PbSiGe2 (P-4m2); DFT (r2SCAN); lowest q = 0 optical phonon frequency ν_opt (minus sign if imaginary) 51.88 cm-1
Au2BrI (Amm2), at the lattice parameters of Au2ClI; PBE+D3(BJ); lowest q = 0 optical phonon frequency ν_opt (minus sign if imaginary) 48.88 cm-1